Simulation summary

r²SCAN+rVV10 gives P4/mmm FePd(001) on Fm-3m Pd(100), fit 3 a work of separation of 4.78 J/m², a shortest distance across of 2.38 Å and a contact potential of -0.759 eV.

r²SCAN+rVV10 predicts that rock-salt KF(100) covered by cubic Nb₃Pt(100) (remark: this method failed a lab check: work of separation) has a work of separation of 0.885 J/m².